Calculations on Mg segregated at the fcc Ir Σ5 (210)[001] symmetric tilt GB (substituting for Ir, 6.05 solute atoms per nm²) with LAK + Landauer transport (remark: the same calculation in r2SCAN missed its lab check on pure metals' clean boundaries; may not be converged) yield a ΔγGB (specific resistance change from the clean GB) of 0.556 fΩ m², a specific resistance of 1.04 fΩ m², a mean probability of electron backscattering at the interface of 67.8 % and an area-normalised Landauer conductance, G/A of 0.6510 ×10¹⁵ S/m².